{"compound": "LaIn3", "space_group": "Pm-3m", "system": "(111) surface", "method": "r²SCAN", "surface energy σ [J/m^2]": 0.7}
{"compound": "N2ScTi3", "space_group": "P63/mmc", "system": "(20-23) face", "method": "r²SCAN", "surface energy σ [J/m^2]": 2.0}
{"compound": "BaPtSb", "space_group": "I41md", "system": "(101) surface", "method": "r²SCAN", "surface energy σ [J/m^2]": 0.7}
{"compound": "AlIn3N4", "space_group": "I-42m", "system": "(111) face", "method": "r2SCAN+rVV10", "remark": "may be polar", "surface energy σ [J/m^2]": 2.4}